DFT results

DFT (LDA) predicts that a gallium-on-silicon substitution in tetragonal CoPdSi [P4/nmm, tetragonal] (1/8 substitution) has a density of states within about 0.4 eV of the Fermi level of 0.897 states/eV per atom and a largest spin moment on one atom of 0.687 μB. DFT-PBEsol gives MoSi2-type Cr2Al a density of states within about 0.4 eV of the Fermi level of 0.776 states/eV per atom. DFT-PBEsol gives ScIrAu2 [P4/mmm] a density of states within about 0.4 eV of the Fermi level of 0.189 states/eV per atom. DFT-r2SCAN predicts that W2GaSi3 [P4mm] has a density of states within about 0.4 eV of the Fermi level of 0.300 states/eV per atom.